We ran r2SCAN on cubic Rb2NiF6 (rubidium hexafluoronickelate(IV)) (Fm-3m, No. 225) and found that its self-trapping energy for holes is 0.78 eV and its energy of the self-trapped hole level above the valence band maximum is 1.64 eV.

We ran PBEsol on Zr3Si5-contacted silicon with 1/3 Al occupancy of plane 2 at a doping level of 3×10²⁰/cm³ and found that its ideal work of adhesion is 2.69 J/m² and its depth of the Fermi level EF inside the slab's energy bands is 0.00 eV.

We ran VASP (HSE06 single points, Freysoldt) on threefold-coordinated oxygen vacancy adjacent to Sc and Al in 4.4 nm HfO2 on 3.7 nm SiO2 and found that its Eb is 2.02 eV, its memory window width is 2.64 V, its log10 retention time (s) is 6.33 and its log₁₀ of the erasing time in s is -3.69.

We ran our DFT code (PBEsol) on GaN: GaN with 2 Mg added, and 2 Ga and 1 N removed, in charge state −1, structure fe4d40 and found that its E − E_initial is -0.58 eV.

When hexagonal AcN (actinium nitride) (P6_3mc, No. 186) is calculated with r2SCAN+rVV10, the formation energy is -1.33 eV per atom.

We ran r2SCAN+rVV10 on orthorhombic Sr3SnSe4 (strontium tin selenide) (Pmm2, No. 25) and found that its D_calc is 4.85 g/cm3, its energy above the lowest-energy combination of other phases is 26 meV atom⁻¹ and its cohesive energy is 4.40 eV per atom.

We ran r2SCAN on hexagonal Ce2Os2I (cerium osmium iodide) (P-6m2, No. 187) and found that its D_calc is 9.17 g/cm3, its cohesive energy is 5.73 eV per atom and its electronic density of states at the Fermi level N(EF) is 0.721 per eV per atom.

When rhombohedral CaMgS2 (calcium magnesium sulfide) (R-3m, No. 166) is calculated with r2SCAN, the formation energy is -2.04 eV per atom.